[a mean-field microkinetic model on RPBE//rev-vdW-DF2 (worse than guessing on published processes)] thermal ALD of Ru films on a Ru(101̄5) substrate by alternating pulses of Ru(η4-C4H6)(η6-C6H5Et) and CH₃OH, doses: 10 Pa for 2 s then 100 Pa for 10 s, with 5 s purges, PhEt: ethylbenzene (remark: this model missed its lab check; every site acts as a step edge in the model; the precursor already loosens a ligand as it lands; the model has no sink for the precursor's carbon, so any that stays limits growth; no growth of Ru, with solid C favoured; that may be false, as this functional puts deposition too far uphill): net Ru growth per cycle (100 °C) = 0.00 atoms/nm², net Ru growth per cycle (200 °C) = 0.013 atoms/nm², net Ru growth per cycle (400 °C) = 0.068 atoms/nm²